compound  symmetry  system  method  remark  result
(001)-oriented CuCo2As2O8 surface  #2  t_film = 12.4 Å  HISS  -  computed band gap 4.1 eV
Y2CdGe2  #127  Ga replacing Cd, 1 of 6 replaced  HSE06 hybrid DFT  -  density of states within about 0.4 eV of the Fermi energy 0.231 states/eV per atom
AgCd2AlS4  I-42m  (100) surface, 5.7 Å film  HSE06 hybrid DFT  -  surface energy 0.6 J m-2
LaY3Sn4  Cm  -  r2SCAN meta-GGA  -  crystallographic density Dx 6.348 g/cm³; ⟨dNN⟩ 3.091 Å; unit-cell parameter a 9.148 Å; b lattice parameter 8.689 Å; c lattice constant 6.230 Å; β angle of the conventional unit cell 111.5 degrees
(110)-oriented MgInBi surface  #216  t_film = 12.4 Å  GGA-PBEsol  -  surface energy 0.5 J m-2
technetium trichloride  #166  I replacing Cl (site 2 of 3), 1 of 18 replaced  DD-PBE0  -  computed widest band gap in the vicinity of the Fermi level 1.754 eV; computed energy of the lowest unoccupied state relative to the highest occupied state 1.754 eV
(11-20)-oriented ordered Ba0.5Sr0.25Ca0.25 surface  #160  t_film = 4.2 Å  rev-vdW-DF2  doubtful: it includes the strain energy of another functional's geometry  surface energy 0.4 J m-2
(10-10)-oriented Ti6GeSi2 surface  #189  t_film = 11.9 Å  HSE06 hybrid DFT  -  density of states within about 0.2 eV of the Fermi energy 0.502 states/eV per atom
Sn3Pb  I-42d  -  PBEsol+SOC  -  heat of formation 0.0 eV per atom
(110)-oriented ZrRuFeSn surface  #216  t_film = 8.9 Å  HSE06 hybrid DFT  doubtful: this k-mesh is coarse for a metal  WF 4.1 eV
(10-11)-oriented BaCaBiBr surface  #166  t_film = 13.5 Å  r²SCAN+rVV10  -  ionization potential 3.7 eV
Zr2AgAuZn4  #38  -  DFT-LDA  doubtful: it includes the strain energy of another functional's geometry  enthalpy of mixing ΔH_mix from the Cmcm end members ZrAuZn2 and ZrAgZn2 0.628 meV atom⁻¹
YGeS  P4/nmm  (101) surface, 17.2 Å film  r2SCAN meta-GGA  -  ⟨dNN⟩ 2.660 Å; vertical distance between the film's topmost and bottommost nuclei 16.80 Å; shortest interatomic distance 2.493 Å
YCuZnAl2  #107  -  BLYP  doubtful: the average over energy may be far from the value at the Fermi level itself, and can even change the other way  density of states within about 0.4 eV of the Fermi energy 0.390 states/eV per atom
(101)-oriented PdSn4 surface  #125  t_film = 8.5 Å  HSE06 hybrid DFT  doubtful: it includes the strain energy of another functional's geometry  surface energy 0.5 J m-2
NaGeP  #156  neutral Kr interstitial, supercell of 72 atoms  r²SCAN+D3(BJ)-ATM  -  computed widest band gap in the vicinity of the Fermi level 0.967 eV; computed energy of the lowest unoccupied state relative to the highest occupied state 0.967 eV
(110)-oriented K3CrH6 surface  #225  t_film = 11.9 Å  HLE16  -  magnetic moment per atom 0.3 μB/atom
La2ZnO2  I4/mmm  S substituting for O, 1 in 10  HSE06 hybrid DFT  -  density of states within about 0.4 eV of the Fermi energy 0.353 states/eV per atom
ScZr3Pd12  #123  neutral Zr vacancy (site 2 of 2), 32-atom cell, μi = μi(pure element)  BEEF-vdW  doubtful: it includes the strain energy of another functional's geometry  formation energy E_f 4.0 eV
Ge3C2  I-4m2  neutral Ge vacancy (site 1 of 4), 50-atom cell  r2SCAN meta-GGA  -  avg. 1NN radial relaxation around the defect (+ outward, − inward) 0.186 Å; maximum displacement of a host atom from its unrelaxed position 0.191 Å
Nb2CSe2  #166  -  rVV10  without LO-TO splitting  highest-frequency Γ mode without LO–TO splitting 538 cm-1
Ba2CN2Br2  #12  -  r²SCAN+SOC  doubtful  hole eff. mass (directional harmonic avg.) 2.491 m_e
Ca3Pt2Au  Cmmm  (100) surface, 9.8 Å film  GGA-PBEsol  -  WF 2.8 eV
ZrPtSSe3  -  Sn substituting for Zr in a sheet, 1 in 6  HSE06 hybrid DFT  -  computed widest band gap in the vicinity of the Fermi level 1.442 eV; computed energy of the lowest unoccupied state relative to the highest occupied state 1.442 eV